Simulation summary

interstitial Cr in amorphous Si3N4, charge +3, Fermi level at mid-gap, mean over cells' lowest sites | r2SCAN+rVV10 on r2SCAN geometries (remark: not checked against measurements; a learned potential made the glass; the guest binds to a flaw of the glass in some cells; the glass settled further in some cells) | solution energy with bulk chromium as the reference state 2.25 eV | solution energy relative to a free Cr atom -1.50 eV
interstitial Co in amorphous Ga2O3, charge +3, Fermi level at mid-gap, mean over cells' lowest sites | r2SCAN meta-GGA (remark: not checked against measurements; a learned potential made the glass) | solution energy with bulk cobalt as the reference state -0.79 eV | solution energy relative to a free Co atom -5.42 eV
Nb4N3 in I4/mmm, Cd_Nb defect, the lowest of the inequivalent sites, rich limits set by the pure elements or spontaneous vacancies, ignoring other compounds | r2SCAN meta-GGA (remark: not checked against measurements) | heat of solution of bulk cadmium at the Nb-rich limit 3.15 eV | heat of solution of bulk cadmium at the N-rich limit 1.52 eV
interstitial W in amorphous Ga2O3, charge +5, Fermi level at mid-gap, mean over cells' lowest sites | PBEsol on r2SCAN geometries (remark: not checked against measurements; a learned potential made the glass; charge or spin leaves the guest in some cells; an electronic state is unsure) | solution energy with bulk tungsten as the reference state -2.57 eV | solution energy relative to a free W atom -11.71 eV
niobium trialuminide (NbAl3) in I4/mmm, Ti_Nb defect, rich limits set by the pure elements or spontaneous vacancies, ignoring other compounds | optB86b-vdW on r2SCAN geometries (remark: not checked against measurements) | heat of solution of bulk titanium at the Nb-rich limit 0.12 eV | heat of solution of bulk titanium at the Al-rich limit -1.56 eV
isolated Ir atom dissolved in compacted a-SiO2, charge +3, Fermi level at mid-gap, mean over cells' lowest sites | r2SCAN+rVV10 on r2SCAN geometries (remark: not checked against measurements; the glass is a bond-switching model) | solution energy with bulk iridium as the reference state 10.12 eV | solution energy relative to a free Ir atom 2.54 eV
ruthenium monosilicide (RuSi) in Pm-3m, Cr_Si defect | RPBE on r2SCAN geometries (remark: not checked against measurements) | defect formation energy of dissolved Cr, chemical potentials fixed by bulk Cr and bulk Si 0.86 eV
TiSi2 in Cmcm, interstitial I, most stable site, I takes a site of Si and pushes that atom out, I next to 6 Ti and 9 Si, host Si displaced off the lattice sites, I taken from HI with release of H2 | r2SCAN+rVV10 on rescaled r2SCAN geometries (remark: not checked against measurements; the lowest interstitial has a host atom off its site, which may take a high barrier to reach; the small cell strains the interstitial, raising its energy) | solution energy without ZPE correction 8.63 eV | impurity solution energy after r2SCAN zero-point correction 8.64 eV
NbB2 in P6/mmm, interstitial Mg | optB86b-vdW on r2SCAN geometries (remark: not checked against measurements; it pushes an atom of B off its site) | E_sol(Mg) vs. bulk Mg 9.42 eV
V2AlC in P63/mmc, Ge on C's site | optB86b-vdW on r2SCAN geometries (remark: not checked against measurements) | dissolution energy of Ge with bulk Ge and diamond as reference states 4.81 eV
an extra Zr atom in amorphous Ta40W35Si25, relaxed from the largest voids, mean over sites | RPBE on r2SCAN geometries (remark: not checked against measurements; a learned potential made the glass; the glass settled further at some sites) | solution energy with bulk zirconium as the reference state 1.26 eV
an extra Fe atom in hydrogenated amorphous silicon nitride (SiN:H) with 20% H, charge +1, Fermi level at mid-gap, mean over cells' lowest sites | HSE06 on r2SCAN geometries (remark: not checked against measurements; the glass is a bond-switching model; the glass settled further in some cells) | solution energy relative to a free Fe atom -1.72 eV
an extra Pt atom in hydrogenated amorphous silicon nitride (SiN:H) with 20% H, charge +4, Fermi level at mid-gap, mean over cells' lowest sites | r2SCAN+rVV10 on r2SCAN geometries (remark: not checked against measurements; the glass is a bond-switching model; charge or spin leaves the guest in some cells; the guest binds to a flaw of the glass in some cells) | solution energy with bulk platinum as the reference state 8.99 eV | solution energy relative to a free Pt atom 2.88 eV
RhSi in Pnma, interstitial P, most stable site, P taken from PH3 with release of H2 | PBEsol on rescaled r2SCAN geometries (remark: not checked against measurements; the lowest interstitial has a host atom off its site, which may take a high barrier to reach; in the undisturbed crystal it would dissolve less, bind to vacancies more strongly and perhaps move faster) | solution energy without ZPE correction 2.61 eV | impurity solution energy after r2SCAN zero-point correction 2.44 eV
interstitial Mo in amorphous TeO2, charge +3, Fermi level at mid-gap, mean over cells' lowest sites | r2SCAN+rVV10 on r2SCAN geometries (remark: not checked against measurements; a learned potential made the glass) | solution energy with bulk molybdenum as the reference state -1.30 eV | solution energy relative to a free Mo atom -7.29 eV
nickel disilicide (NiSi2) in Fm-3m, Sb_Ni defect | PBEsol on r2SCAN geometries (remark: not checked against measurements) | defect formation energy of dissolved Sb, chemical potentials fixed by bulk Sb and bulk Ni 5.58 eV
interstitial Ni in amorphous GeS2, charge +1, Fermi level at mid-gap, mean over cells' lowest sites | r2SCAN meta-GGA (remark: not checked against measurements; a learned potential made the glass; the guest binds to a flaw of the glass in some cells; charge or spin leaves the guest in some cells) | solution energy with bulk nickel as the reference state 0.37 eV | solution energy relative to a free Ni atom -4.22 eV
RuTi in Pm-3m, Sc_Ru defect, rich limits set by the pure elements or spontaneous vacancies, ignoring other compounds | PBEsol on r2SCAN geometries (remark: not checked against measurements; may not be converged with the cell's size) | heat of solution of bulk scandium at the Ru-rich limit 2.52 eV | heat of solution of bulk scandium at the Ti-rich limit 1.01 eV
tantalum diboride (TaB2) in P6/mmm, Mn_Ta defect | PBEsol on r2SCAN geometries (remark: not checked against measurements) | defect formation energy of dissolved Mn, chemical potentials fixed by bulk Mn and bulk Ta 1.23 eV
Nb2O5 (amorphous), one triplet O2 molecule, at one cell's lowest site, centred 1.17 Å from the nearest atom of the undisturbed glass, closest contact O to O 2.67 Å | PBE0-D3(BJ) on r2SCAN+rVV10 geometries (remark: not checked against measurements; a learned potential made the glass; bonds of the glass change; the search can miss sites where the gas takes an electron or reacts; counted from a lower form of the glass) | solution energy (relative to the free gas, negative if bound) 0.11 eV
extra Ag atom in amorphous phosphosilicate with eight Si per P, charge -1, Fermi level at mid-gap, mean over cells' lowest sites | r2SCAN meta-GGA (remark: not checked against measurements; the glass is a bond-switching model) | solution energy with bulk silver as the reference state 3.45 eV | solution energy relative to a free Ag atom 0.58 eV
platinum dialuminide (PtAl2) in Fm-3m, Ir_Pt defect | r2SCAN meta-GGA (remark: not checked against measurements) | defect formation energy of dissolved Ir, chemical potentials fixed by bulk Ir and bulk Pt 0.58 eV
Si44O66 model of amorphous SiOₓ with x = 1.5, one Ar atom, at one cell's lowest site, centred 3.08 Å from the nearest atom of the undisturbed glass, closest contact Ar to O 3.14 Å | r2SCAN+rVV10 (remark: not checked against measurements; the glass is a bond-switching model) | solution energy (relative to the free gas, negative if bound) -0.26 eV | zero-point energy correction to the solution energy 0.01 eV
normal-density amorphous SiO2 generated by bond switching, one Xe atom, at one cell's lowest site, centred 3.22 Å from the nearest atom of the undisturbed glass, closest contact Xe to O 3.28 Å | r2SCAN on r2SCAN+rVV10 geometries (remark: not checked against measurements; the glass is a bond-switching model) | solution energy (relative to the free gas, negative if bound) 0.00 eV